{"compound": "Ta3Cr2Mn intermetallic", "space_group": "Cmmm", "method": "r2SCAN meta-GGA", "mean bond length at the Ta site for 8-fold coordination [Å]": 2.659}
{"compound": "ordered Nb0.75Ta0.25W1.5Mo0.5", "space_group": "Immm", "method": "r2SCAN meta-GGA", "mean bond length at the Ta site for 8-fold coordination [Å]": 2.779}
{"compound": "TaNb2Mo9 intermetallic", "space_group": "Immm", "method": "r2SCAN meta-GGA", "mean bond length at the Ta site for 8-fold coordination [Å]": 2.759}